Computed values

formula	symmetry	theory	remark	bulk modulus [GPa]
Pt10GeSi4	C2/m	PET-OMat-S (machine-learned potential)	-	197
In3Ga3S2Te4	Cm	rVV10	-	24
Hf₂Zr₃C₂N₃	I4/mmm	PET-OMat-S (machine-learned potential)	-	237
LaYNi4Sn2	P-6m2	PBEsol	-	93
SrCa7N4H4	R3m	PBEsol	-	57
Ca2HfO4	Pbam	PBEsol	-	134
SrIn8	I4/mmm	PBEsol	-	40
TaWCo₃	Cc	EAM (force field)	doubtful: it relaxed to a cell whose proportions differ from the given one's by over 8%	236